DFT results

| compound | symmetry | system | method | remark | electron affinity (EA) [eV] |
|---|---|---|---|---|---|
| MoSeTe | #160 | isolated sheet, 3-layer-thick film | HSE06@PBE | doubtful | 4.71 |